First-principles data

Task: estimate the Boltzmann equation in PET-MAD, on a structure that the potential relaxed and DFT didn't result for V2Zr2C3 (C2/m, #12) (temperature: 300) (remark: without scattering by electrons; metallic, and in good metals electrons carry most of the heat; the lattice part leaves out scattering by electrons, so may be too high).
Answer: directionally averaged lattice contribution to the thermal conductivity at 300 K (MLFF + BTE) 26.99 W/m-K, largest eigenvalue of the κl tensor at 300 K (MLIP + BTE) 36.52 W/m-K, smallest principal value of the MLIP-based BTE lattice thermal conductivity tensor at 300 K 20.97 W/m-K, κL anisotropy (max/min) at 300 K from the phonon BTE with an ML potential 1.74, average lattice thermal conductivity without isotope scattering at 300 K from the Boltzmann transport equation with a machine-learned interatomic potential 30.76 W/m-K and lattice contribution to the a-axis thermal conductivity at 300 K (MLFF + BTE) 23.48 W/m-K

Task: estimate the Boltzmann equation in PET-MAD, on a structure that the potential relaxed and DFT didn't result for OsAl2 (I4/mmm) (temperature: 300).
Answer: directionally averaged lattice contribution to the thermal conductivity at 300 K (MLFF + BTE) 22.74 W/m-K, largest eigenvalue of the κl tensor at 300 K (MLIP + BTE) 24.20 W/m-K, smallest principal value of the MLIP-based BTE lattice thermal conductivity tensor at 300 K 19.80 W/m-K, κL anisotropy (max/min) at 300 K from the phonon BTE with an ML potential 1.22, average lattice thermal conductivity without isotope scattering at 300 K from the Boltzmann transport equation with a machine-learned interatomic potential 23.08 W/m-K and phonon ⟨Γ/ω⟩ at 300 K (MLIP, BTE) 0.70 %

Q: What does Boltzmann equation in PET-MAD, on a structure that the potential relaxed and DFT didn't give for orthorhombic CaHfO3 (Pnma) (temperature: 300)?
A: The directionally averaged lattice contribution to the thermal conductivity at 300 K (MLFF + BTE) is 5.14 W/m-K, the largest eigenvalue of the κl tensor at 300 K (MLIP + BTE) is 5.98 W/m-K, the smallest principal value of the MLIP-based BTE lattice thermal conductivity tensor at 300 K is 4.22 W/m-K, the κL anisotropy (max/min) at 300 K from the phonon BTE with an ML potential is 1.42, the average lattice thermal conductivity without isotope scattering at 300 K from the Boltzmann transport equation with a machine-learned interatomic potential is 5.16 W/m-K and the phonon ⟨Γ/ω⟩ at 300 K (MLIP, BTE) is 2.10 %.

Task: estimate the Boltzmann equation in PET-MAD, on a structure that the potential relaxed and DFT didn't result for BeTi4N2 (Cmcm, #63) (temperature: 300) (remark: without scattering by electrons; metallic, and in good metals electrons carry most of the heat; the lattice part leaves out scattering by electrons, so may be too high).
Answer: directionally averaged lattice contribution to the thermal conductivity at 300 K (MLFF + BTE) 35.48 W/m-K, largest eigenvalue of the κl tensor at 300 K (MLIP + BTE) 46.84 W/m-K, smallest principal value of the MLIP-based BTE lattice thermal conductivity tensor at 300 K 28.19 W/m-K, κL anisotropy (max/min) at 300 K from the phonon BTE with an ML potential 1.66, average lattice thermal conductivity without isotope scattering at 300 K from the Boltzmann transport equation with a machine-learned interatomic potential 38.15 W/m-K and lattice contribution to the a-axis thermal conductivity at 300 K (MLFF + BTE) 46.84 W/m-K